Simulation summary

formula  system  functional  remark  NQCC C_Q for Ga-71 [MHz]
InGaZnO$_{4}$ (amorphous, low density, 4.75 g/cm³)  Ga atom (bonded to 5 O at 1.86 to 2.17 Å), defect-free, quenched sample 7  r2SCAN with semicore states  such values missed their lab check; a learned potential made the glass  15.6